1. rhombohedral B1 Cu1 La2 Pt6 (R-3m): r²SCAN average Bader charge of La 1.69 e, average Bader charge of Pt -0.64 e, average Bader charge of Cu 0.11 e, average Bader charge of B 0.36 e
2. monoclinic Cu1 La1 O6 Sb1 Sr1 (Pc): r2SCAN+U average Bader charge of Sr 1.63 e, average Bader charge of La 2.17 e, average Bader charge of Cu 1.26 e, average Bader charge of Sb 3.01 e, average Bader charge of O -1.35 e
3. Sr3AgIn3 (C2/m): r²SCAN average Bader charge of Sr 1.32 e, average Bader charge of Ag -0.94 e, average Bader charge of In -1.01 e
4. orthorhombic Co1 N1 Ti3 (Cmcm): r²SCAN average Bader charge of Ti 1.29 e, average Bader charge of Co -2.00 e, average Bader charge of N -1.87 e
5. La5Ge3C (P63/mcm): r²SCAN average Bader charge of La 1.44 e, average Bader charge of Ge -1.76 e, average Bader charge of C -1.92 e
6. hexagonal Ga1 Ru1 Ta1 (P-62m): r²SCAN average Bader charge of Ta 1.24 e, average Bader charge of Ru -1.24 e, average Bader charge of Ga 0.00 e
7. orthorhombic Co1 Ge2 Tm1 (Cmcm): r²SCAN average Bader charge of Tm 1.66 e, average Bader charge of Co -0.60 e, average Bader charge of Ge -0.53 e
8. MgV4Ru5 (P4/mmm): r²SCAN average Bader charge of Mg 1.57 e, average Bader charge of V 1.14 e, average Bader charge of Ru -1.23 e
9. hexagonal Ni1 P1 Pd1 (P-62m): r²SCAN average Bader charge of Ni 0.24 e, average Bader charge of Pd 0.05 e, average Bader charge of P -0.28 e
10. Zr6FeSe2 (P-62m): r²SCAN average Bader charge of Zr 0.86 e, average Bader charge of Fe -1.89 e, average Bader charge of Se -1.63 e
11. tetragonal Hf1 Pt5 Sc4 (P4/mmm): r²SCAN average Bader charge of Sc 1.68 e, average Bader charge of Hf 1.87 e, average Bader charge of Pt -1.72 e
12. YCu2Si2 (I4/mmm): r²SCAN average Bader charge of Y 1.70 e, average Bader charge of Cu -0.33 e, average Bader charge of Si -0.52 e
13. orthorhombic Ge1 In1 Pt2 (Pbcm): r²SCAN average Bader charge of Pt -0.77 e, average Bader charge of In 0.87 e, average Bader charge of Ge 0.66 e
14. tetragonal Bi3 Cu1 Pd12 (P4/mmm): r²SCAN average Bader charge of Pd -0.20 e, average Bader charge of Cu 0.26 e, average Bader charge of Bi 0.71 e
15. Sr2FeTiO6 (P4/mmm): r2SCAN+U average Bader charge of Sr 1.63 e, average Bader charge of Fe 1.97 e, average Bader charge of Ti 2.37 e, average Bader charge of O -1.27 e
16. Ca3Fe2Si4O14 (C2/c): r2SCAN+U average Bader charge of Ca 1.65 e, average Bader charge of Fe 1.94 e, average Bader charge of Si 3.31 e, average Bader charge of O -1.58 e
17. tetragonal ordered Zr0.5Ti0.5Pd7 (P4/mmm): r²SCAN average Bader charge of Zr 1.83 e, average Bader charge of Ti 1.62 e, average Bader charge of Pd -0.25 e
18. hexagonal Ca1 Pd6 Y1 (P-6m2): r²SCAN average Bader charge of Ca 1.34 e, average Bader charge of Y 1.74 e, average Bader charge of Pd -0.51 e
19. AgScSnSe3 (Pnma): r2SCAN+rVV10 average Bader charge of Ag 0.25 e, average Bader charge of Sc 1.78 e, average Bader charge of Sn 0.87 e, average Bader charge of Se -0.97 e
20. tetragonal Rh2 Sb1 Sr5 (I4/mcm): r²SCAN average Bader charge of Sr 1.19 e, average Bader charge of Rh -1.92 e, average Bader charge of Sb -2.13 e
21. tetragonal Br5 Cd1 Cs1 K2 (I4/mcm): r2SCAN+rVV10 average Bader charge of Cs 0.85 e, average Bader charge of K 0.85 e, average Bader charge of Cd 1.00 e, average Bader charge of Br -0.71 e
22. CeCl3·7H2O (P-1): r2SCAN+rVV10 average Bader charge of Ce 2.29 e, average Bader charge of O -1.25 e, average Bader charge of H 0.62 e, average Bader charge of Cl -0.75 e
23. cubic Ga1 Ir2 Ni1 (Fm-3m): r²SCAN average Bader charge of Ir -0.63 e, average Bader charge of Ni 0.42 e, average Bader charge of Ga 0.85 e
24. monoclinic Br5 Pb1 Pd1 (C2/c): r2SCAN+rVV10 average Bader charge of Pb 1.23 e, average Bader charge of Pd 0.62 e, average Bader charge of Br -0.37 e
25. La2NiAl10 (I4/mmm): r²SCAN average Bader charge of La 1.33 e, average Bader charge of Ni -2.87 e
26. tetragonal Sb1 Te3 (P4/mmm): r2SCAN+rVV10 average Bader charge of Sb 0.30 e, average Bader charge of Te -0.10 e
27. orthorhombic Ni1 Pd5 Zn6 (Cmmm): r²SCAN average Bader charge of Ni -0.14 e, average Bader charge of Pd -0.49 e, average Bader charge of Zn 0.43 e
28. rhombohedral Ga2 In1 La4 (R-3m): r²SCAN average Bader charge of La 1.05 e, average Bader charge of In -0.96 e, average Bader charge of Ga -1.63 e
29. hexagonal Ga3 Mg2 Ru1 (P6_3/mmc): r²SCAN average Bader charge of Mg 1.59 e, average Bader charge of Ru -1.69 e, average Bader charge of Ga -0.50 e
30. anti-Ruddlesden-Popper Sr4P2O: r2SCAN+rVV10 average Bader charge of Sr 1.43 e, average Bader charge of P -2.10 e, average Bader charge of O -1.53 e
31. orthorhombic Ag2 Al9 Sr3 (Immm): r²SCAN average Bader charge of Sr 1.27 e, average Bader charge of Ag -1.04 e, average Bader charge of Al -0.19 e
32. triclinic Ag1 La3 Rh1 (P-1): r²SCAN average Bader charge of La 1.05 e, average Bader charge of Rh -1.76 e, average Bader charge of Ag -1.39 e